We ran HSE06 on r2SCAN geometries on a Ga atom (bonded to 4 O; 3.94 Å from the defect) at interstitial H (charge -1; as H on metal; nearest metals In at 1.9 Å, In at 2.0 Å, In at 3.6 Å, In at 3.7 Å and In at 3.7 Å) in reduced-density amorphous InGaZnO4 (ρ = 5.53 g cm⁻³) (remark: such values missed their lab check; a learned potential made the glass; usually not the lowest form at this charge) and found that its quadrupole coupling C_Q of ⁷¹Ga is 14.6 MHz. We ran HSE06 on r2SCAN geometries on a Ga atom (bonded to 5 O; 3.48 Å from the defect) at an O vacancy holding one H (charge +1; as H on metal; the missing O was bonded to 3 Ga; nearest metals Ga at 1.7 Å, Ga at 1.9 Å, Ga at 2.5 Å, Ga at 3.1 Å and Ga at 3.5 Å) in Ga2O3 (amorphous) (remark: such values missed their lab check; a learned potential made the glass) and found that its quadrupole coupling C_Q of ⁷¹Ga is -15.2 MHz.